Tl<sub>2</sub>NbI<sub>4</sub>Br<sub>2</sub> (space group C2/m); r²SCAN+rVV10; density of states effective mass for electrons: 2.2 m_0; conduction band effective density of states N<sub>c</sub> at room temperature: 8e+19 cm⁻³; energy separation to the next conduction band of the same spin: 0.03 eV; hole eff. mass: 2.6 m_0; hole DOS mass m<sub>dh</sub>: 2.9 m_0; valence-band effective DOS at room temperature: 1.2e+20 cm⁻³
K<sub>3</sub>NdY<sub>2</sub>Se<sub>6</sub> (space group C2/m); r²SCAN+rVV10; hole effective mass along the a axis: 0.53 m_0; m<sub>h</sub>* (∥ b): 0.53 m_0; out-of-plane hole effective mass (⊥ ab): 2.9 m_0